{"compound": "Sc3Ga5O12", "space_group": "Pm", "method": "r²SCAN", "V/N [Å3/atom]": 11.5}
{"compound": "K2Ti5C3O4", "space_group": "R-3m", "method": "phonons alone in r²SCAN, at 300 K", "mean free path of conduction electrons at 300 K with the r2SCAN meta-GGA [nm]": 8.7}
{"compound": "BaAg2Zn", "space_group": "R-3m", "method": "isotropic Eliashberg theory in PBEsol", "superconducting transition temperature from isotropic Eliashberg theory [K]": 0.3}
{"compound": "Tl4ZnCl6", "space_group": "R-3c", "method": "r²SCAN+rVV10", "magnetization M [μB per atom]": 0.00}
{"compound": "Ba3Sr2Ge3", "space_group": "Fmmm", "method": "r²SCAN", "formation energy per atom [eV atom⁻¹]": -0.63}
{"compound": "PZT 50/50", "space_group": "R3", "method": "HSE", "magnetization M [μB per atom]": 0.00}
{"compound": "Sr3InRhO6", "space_group": "R-3c", "method": "r²SCAN+rVV10", "V/N [Å3/atom]": 13.7}
{"compound": "CaYRu4Si4", "space_group": "P4/mmm", "method": "PBEsol with the coupling to phonons", "electronic heat capacity coefficient γ_el [mJ/(mol K²)]": 17.69}
{"compound": "AgNbBr3Cl3", "space_group": "C2", "method": "HSE", "theoretical minimum direct band gap [eV]": 2.13}
{"compound": "ZrGeTe3Se", "space_group": "Pnma", "method": "r²SCAN+rVV10", "ρ [g/cm^3]": 5.99, "ΔE vs. competing phases [meV per atom]": 3, "cohesive energy E_c [eV atom⁻¹]": 4.08}
{"compound": "K2NaGaH6", "space_group": "Fm-3m", "method": "r²SCAN", "theoretical energy gap [eV]": 1.50}
{"compound": "ZnIn2SiP4", "space_group": "I-42m", "method": "r²SCAN", "ρ [g/cm^3]": 4.18, "cohesive energy E_c [eV atom⁻¹]": 3.42}